Simulation summary

amorphous InGaZnO4 of low density (5.24 g/cm³), O atom (neighbours Zn at 1.90 Å (which has 4 O), In at 2.03 Å (5 O), In at 2.12 Å (3 O); 3.9 Å from the defect) at an O vacancy holding one H (charge 0; as H on metal; the missing O was bonded to 2 Ga and 1 Zn; nearest metals Ga at 1.8 Å, Ga at 1.8 Å, In at 3.0 Å, Zn at 3.1 Å and Zn at 4.0 Å); HSE06 on r²SCAN geometries (remark: a learned potential made the glass; this form is never the stable one in HSE06); net s spin on the atom (in its PAW sphere): 0.007 electrons; net p spin on the atom (in its PAW sphere): 0.055 electrons